First-principles data

Q: What does ωB97M-V//ωB97X-D3(BJ) give for gaseous Sc(OEt)2 (name: diethoxoscandium) (remark: not checked against measurements)?
A: The adiabatic electron affinity (AEA) is 0.67 eV.

Q: What does ωB97M-V//ωB97X-D3(BJ) give for gaseous BMe(CH2SiMe3) (name: methyl(trimethylsilylmethyl)boron) (remark: not checked against measurements)?
A: The adiabatic electron affinity (AEA) is 0.14 eV.

Q: What does r²SCAN-D4//ωB97X-D3(BJ) give for gaseous Mo(CO)2 (name: dicarbonylmolybdenum) (remark: a ground state's spin is unsure)?
A: The adiabatic electron affinity (AEA) is 1.39 eV.

Q: What does ωB97M-V//ωB97X-D3(BJ) give for gaseous Nb(O)Et2 (name: diethyloxoniobium) (remark: not checked against measurements; a ground state's spin is unsure)?
A: The adiabatic EA (anion rearranges during geometry optimization) is 0.69 eV.

Q: What does ωB97M-V//ωB97X-D3(BJ) give for gaseous LaCl2(PMe3) (name: dichloro(trimethylphosphine)lanthanum) (remark: not checked against measurements; a ground state's spin is unsure)?
A: The adiabatic electron affinity (AEA) is 0.62 eV.

Task: estimate the B2GP-PLYP-D3(BJ)//ωB97X-D3(BJ) result for gaseous HfH (name: hafnium monohydride) (remark: this method's mean absolute error is over its lab check's limit).
Answer: adiabatic electron affinity (AEA) 0.23 eV

Task: estimate the B2GP-PLYP-D3(BJ)//ωB97X-D3(BJ) result for gaseous Hf(SH) (name: (sulfanyl)hafnium) (remark: not checked against measurements; spin-contaminated; the neutral has a lower form; this method's vertical and adiabatic electronic energies are in an impossible order, so at least one is poor).
Answer: adiabatic EA (anion rearranges during geometry optimization) 2.83 eV

Task: estimate the ωB97M-V//ωB97X-D3(BJ) result for gaseous Ru(CO)4(NCMe) (name: (acetonitrile)tetracarbonylruthenium) (remark: not checked against measurements; the ion may have a lower form).
Answer: EA_ad (anion is a loosely bound fragment complex) 1.30 eV

Q: What does r²SCAN-D4//ωB97X-D3(BJ) give for gaseous SiF3(hmds) (name: (bis(trimethylsilyl)amino)trifluorosilane) (remark: not checked against measurements; the ion is at best metastable; a dipole-bound anion wouldn't show in this basis)?
A: The adiabatic electron affinity (AEA) is -0.61 eV.

Task: estimate the B2GP-PLYP-D3(BJ)//ωB97X-D3(BJ) result for gaseous CuCl(NCMe) (name: (acetonitrile)chlorocopper) (remark: not checked against measurements; the ion may have a lower form).
Answer: adiabatic EA (anion rearranges during geometry optimization) 0.36 eV